Task: estimate the DFT (r2SCAN) result for rhombohedral K6PuO6 (space group R-3, rhombohedral).
Answer: distance to the next valence band of its spin 0.81 eV and distance to the valence top of the other spin 1.43 eV

Q: What does r2SCAN+rVV10 shifted to the HSE06 gap give for rhombohedral Pm6US12 (space group R-3, rhombohedral)?
A: The refractive index at 589 nm (across c) is 2.79 and the refractive index at 589 nm (along c) is 2.71.

Task: estimate the hybrid DFT (HSE06) result for NiMnP2O7 (space group C2).
Answer: sizes of the largest moments within atomic spheres (Mn) 4.25 μB and sizes of the largest moments within atomic spheres (Ni) 1.76 μB

Task: estimate the r2SCAN+rVV10 result for monoclinic Ba2CdO2I2 (space group C2/m, monoclinic).
Answer: distance to the next valence band 0.01 eV

Q: What does DFT (r2SCAN) give for WTe3O12 (space group P2)?
A: The computed band gap is 2.5 eV.

Q: What does DFT (r2SCAN) give for rhombohedral SrCa2PdPt8 (space group R-3m, rhombohedral)?
A: The computed band gap with spin-orbit coupling is 0.00 eV.

Q: What does r2SCAN+U give for triclinic BaCoNb2O8 (space group P-1, triclinic)?
A: The shear modulus is 31.5 GPa, the Young's modulus is 76.9 GPa, the Poisson ratio is 0.22, the density is 4.82 g/cm³, the hydrostatic bulk modulus is 35.8 GPa and the universal anisotropy index is 2.2.

Task: estimate the DFT (r2SCAN) result for tetragonal CaAgTeF (space group P4/nmm, tetragonal).
Answer: bulk modulus 58 GPa

Q: What does DFT (r2SCAN) give for orthorhombic Sc2Ir5B4 (space group Fmmm, orthorhombic)?
A: The plasma frequency is 3.38 eV, the rms Fermi velocity is 4.34 ×10⁵ m/s, the resistivity times mean free path is 20.0 ×10⁻¹⁶ Ω m², the lowest plasma frequency is 2.94 eV, the highest plasma frequency is 3.91 eV and the resistivity times mean free path along best axis is 14.8 ×10⁻¹⁶ Ω m².

Task: estimate the r2SCAN+rVV10 result for triclinic C12H20N4O2 (space group P-1, triclinic).
Answer: nearest neighbours (H–N) 1.02 Å, nearest neighbours (C–H) 1.08 Å, nearest neighbours (C–O) 1.23 Å, nearest neighbours (C–N) 1.34 Å and nearest neighbours (C–C) 1.39 Å

Task: estimate the DFT (r2SCAN) result for RhAgZn6 (space group Pmm2).
Answer: width of hyperbolic range 0.00 eV and mean interband ε2 from 800 to 2500 nm 35

Q: What does DFT (r2SCAN) give for tetragonal KCo2As2 (space group I4/mmm, tetragonal)?
A: The width of hyperbolic range is 0.01 eV and the mean interband ε2 from 800 to 2500 nm is 11.

Q: What does DFT (r2SCAN) give for orthorhombic Bi2MnRhO8 (space group Cmmm, orthorhombic)?
A: The states at Fermi level with spin-orbit coupling is 0.22 per eV per atom.

Q: What does r2SCAN+U+rVV10 give for triclinic CsCuCoBr5 (space group P-1, triclinic)?
A: The electrons per atom (filled shells, Cs 5p) is 6.0, the band centre from the valence band top (filled shells, Cs 5p) is -7.17 eV, the electrons per atom (filled shells, Cu 3d) is 9.5, the band centre from the valence band top (filled shells, Cu 3d) is -2.38 eV, the electrons per atom (filled shells, Co 3d) is 7.3 and the band centre from the valence band top (filled shells, Co 3d) is -3.88 eV.

Task: estimate the DFT (r2SCAN) result for monoclinic V2RuPt2 (space group C2/m, monoclinic).
Answer: quadrupole coupling size (Ru) 78.6 MHz and highest NQR line (Ru) 21.2 MHz

Q: What does DFT (r2SCAN) give for cubic Ni7Cu (space group Fm-3m, cubic)?
A: The interband ε2 (3 eV) is 9.6 and the interband ε2 (5 eV) is 3.9.

Task: estimate the DFT (r2SCAN) result for orthorhombic LiBeB14 (space group Imma, orthorhombic).
Answer: quadrupole coupling size (Be) 0.825 MHz and highest NQR line (Be) 0.468 MHz

Task: estimate the DFT (r2SCAN) result for monoclinic WNi2Rh2 (space group C2/m, monoclinic).
Answer: resistivity times mean free path along worst axis 10.5 ×10⁻¹⁶ Ω m² and spin polarisation of current 15 %

Task: estimate the r2SCAN shifted to the HSE06 gap + spin-orbit coupling result for hexagonal LaI2F (space group P63/mmc, hexagonal).
Answer: onset of direct absorption at 1 per μm 3.43 eV, computed onset above band gap 0.06 eV, onset of direct absorption at 10 per μm 4.07 eV, direct absorption at 589 nm 0.00 per μm and efficiency of an ideal solar cell 0.5 μm thick by direct absorption 1.6 %

Q: What does DFT (r2SCAN) give for Rb3Be2PaO6 (space group P-3m1)?
A: The hole mass (in the ab plane) is 2.2 m_e.

Task: estimate the r2SCAN+U+rVV10 result for monoclinic FeGa2Cl6 (space group C2/c, monoclinic).
Answer: nearest neighbours (Ga–Cl) 2.16 Å and nearest neighbours (Fe–Cl) 2.34 Å

Task: estimate the DFT (r2SCAN) result for orthorhombic RaTa6O16 (space group Amm2, orthorhombic).
Answer: mean Bader basin volume (Ra) 24.5 Å³, mean Bader basin volume (Ta) 9.1 Å³ and mean Bader basin volume (O) 14.0 Å³

Task: estimate the DFT (r2SCAN) result for tetragonal Cu2HgO4 (space group I41/amd, tetragonal).
Answer: net moment 0.0 μB/atom

Q: What does DFT (r2SCAN) give for monoclinic ScZr2 (space group C2/c, monoclinic)?
A: The states at the Fermi level is 0.93 per eV per atom.